| crystal | space group | theory | remark | volume [Å³/atom] |
|---|---|---|---|---|
| CaTaNb2O8 | Cm | GGA-PBEsol | - | 14 |
| MnPt2Pd6 | C2/m | GGA-PBEsol | not the ground state | 14 |
| ordered Hf0.75Ti0.25Bi | Pmmn | r²SCAN+D3(BJ) | - | 26 |
| Pt2Pd3Cu | P4/mmm | PET-OMat-S (machine-learned potential) | - | 15 |